Computed values

Task: estimate the r2SCAN result for SrPdAl [P4/nmm].
Answer: field gradient Vzz (Sr) 2.52 ×10²¹ V/m², field gradient's asymmetry (Sr) 0.00, quadrupole coupling size (Sr) 18.5 MHz, highest NQR line (Sr) 3.09 MHz, field gradient Vzz (Al) -0.54 ×10²¹ V/m² and field gradient's asymmetry (Al) 0.00

Task: estimate the r2SCAN result for ordered Ti5Ge1.5Si1.5 [P-62m].
Answer: field gradient Vzz (Ge) 8.15 ×10²¹ V/m², field gradient's asymmetry (Ge) 0.64, quadrupole coupling size (Ge) 38.6 MHz, highest NQR line (Ge) 6.22 MHz, field gradient Vzz (Si) 3.06 ×10²¹ V/m² and field gradient's asymmetry (Si) 0.71